DFT results

| formula | system | theory | remark | result |
|---|---|---|---|---|
| first transition state in the aqueous cleavage of the Si-O bond of SiF3-OPO(OH)2 (a cluster model of phosphosilicate glass) by HF2⁻ | 3 further explicit waters, etchant at 1 mol/L, associative path; at this point: Si-O forms and H transfer | ωB97M-V/SMD//B3LYP-D4 | - | Si-O Wiberg bond order (bond to the leaving group) 0.73; intrinsic atomic orbital charge on the central Si 2.09 e; intrinsic atomic orbital charge on the leaving O -0.99 e; Si-O Wiberg bond order (forming bond) 0.20 |
| 4H-silicon carbide | N incorporated on the C sublattice, 4H, hexagonal carbon site, +1 charge state, electron-phonon scattering neglected, isotropic average | HSE06 (partly with r2SCAN force constants) + T-matrix and Boltzmann transport | the same calculation in r2SCAN missed its lab check on dopants that give free carriers; the defect's scattering is probably a little low | threshold defect concentration (lowering the lattice thermal conductivity at 300 K by 10%) 3.5e+20 cm⁻³ |